With r2SCAN, with a core hole, we obtain for CuInTi2 (I4/mmm, No. 139) (element: Ti) a mean Ti 2p3/2 core-level binding energy from core-hole calculations of 453.58 eV and a site-to-site spread in Ti 2p3/2 binding energy (max − min) of 0.33 eV.